Computed values

β-Si3N4(0001) with 6.0 OH and 6.0 NH per nm², N atom (in C6H18HfN3; bonded to 2 C and Hf; one of 3 alike) of the adsorbed product of the step O-H* + Hf(NMe2)4 → O-Hf(NMe2)3* + HNMe2, coverage 0.67 per nm² by r2SCAN ΔSCF on r2SCAN+rVV10 geometries (remark: not checked against measurements; the surface is metastable, as it has a lower form; the product may have lower forms) => core-level shift (CLS) of N 1s referenced to the N atom with 2 C and one Hf as nearest neighbors in an isolated Hf(NMe2)4 molecule 0.33 eV, initial-state (IS) shift of the N 1s core-electron binding energy from that of N attached to 2 C and Hf in gaseous Hf[N(CH₃)₂]₄ 1.06 eV, electronic relaxation contribution to the nitrogen 1s core-electron binding energy shift relative to N bound to 2 C and Hf in gas-phase Hf[N(CH3)2]4 -0.73 eV
α-cristobalite SiO2(101) surface with 4.9 single silanol groups per nm², N atom (in C8H23HfN4; bonded to 2 C and Hf; one of 2 alike) of the adsorbed product of the step O-Hf(NEtMe)3* + Me2NNH2 → O-Hf(NEtMe)2(NHNMe2)* + HNEtMe (earlier: Hf(NEtMe)4 binds at O-H and loses NEtMe as HNEtMe), surface coverage 0.61 nm⁻² by PBEsol ΔSCF on r2SCAN+rVV10 geometries (remark: not checked against measurements; the product may have lower forms) => binding-energy offset of the N 1s photoemission line from that of N bonded to one Hf and 2 C in Hf(NMeEt)4 gas -0.16 eV
amorphous HfO2 surface with OH at an areal density of 6.7 nm⁻², N atom (bonded to 2 C and Zr, and to Hf of the surface) of intact adsorbed ZrCp(NMe2)3, surface coverage 0.84 nm⁻² by r2SCAN ΔSCF on r2SCAN+rVV10 geometries (remark: not checked against measurements; one small patch, and a learned potential made the glass; a bond of the surface opens) => N 1s core-level shift relative to N bonded to 2 C and Zr in gas-phase ZrCp(NMe2)3 -0.36 eV, initial-state part of the N 1s shift (relative to N bonded to 2 C and Zr in gaseous ZrCp(NMe2)3) 0.45 eV, final-state (screening) part of the N 1s shift (relative to N bonded to 2 C and Zr in gaseous ZrCp(NMe2)3) -0.81 eV
diamond cubic elemental silicon (space group Fd-3m, #227), substitutional nitrogen dopant paired with a substitutional antimony dopant (NSi–SbSi), charge 0, atom: N with 3 Si at 1.83 to 1.84 Å, part of the defect by PBEsol ΔSCF on r2SCAN geometries (remark: such values missed their lab check; one k-point can split like atoms by about 0.3 eV) => N 1s BE shift referenced to the nitrogen-on-silicon defect with charge -1 0.33 eV
Ru(0001) with 1 ML of H in fcc sites, N atom (bonded to H, 2 C and Zr) of intact adsorbed Zr(NMe2)4, surface coverage 0.99 nm⁻² by RPBE ΔSCF on r2SCAN+rVV10 geometries (remark: not checked against measurements; partly dissociated, with a bond stretched by over 18%; a bond of the surface opens) => shift in nitrogen 1s binding energy from that of nitrogen bonded to 2 C and Zr in gaseous tetrakis(dimethylamino)zirconium, after addition of the adsorbate-free surface's work function 1.26 eV
amorphous Al2O3 surface with OH at an areal density of 7.2 nm⁻², N atom (in C6H19AlN3; bonded to 2 C and Al; accepting an H bond from O) of reacted Al(NMe2)3 (turned into C6H19AlN3 (with H from the slab, on Al and O)), surface coverage 0.90 nm⁻² by PBEsol ΔSCF on r2SCAN+rVV10 geometries (remark: not checked against measurements; one small patch, and a learned potential made the glass; the surface is metastable, as it has a lower form; other products may be lower) => N 1s core-level shift vs. N bonded to 2 C and Al in gaseous tris(dimethylamido)aluminum -0.12 eV